First-principles data

According to DFT (r2SCAN), Ag3SbO4 (space group P-43n) has a volume of 15.4 Å³ per atom.
According to DFT (r2SCAN), Ca at the La position (20-fold site) in lanthanum cobalt boride (LaCo4B) (space group P6/mmm) (substituted fraction x = 1/6) has a substitution energy of 0.17 eV.
According to hybrid DFT (HSE06), NbMo11Al4 (space group Amm2) has a density of states within about 0.4 eV of the Fermi level of 0.317 states/eV per atom.
At the DFT (r2SCAN) level, a neutral vacancy on the Mg sublattice (next to 10 Mg and 2 Sn) in Mg14NiSn intermetallic (space group P-6m2) (pure-element reservoirs, 32-atom supercell) (remark: doubtful: it includes the strain energy of another functional's geometry) shows a defect formation energy of 0.85 eV.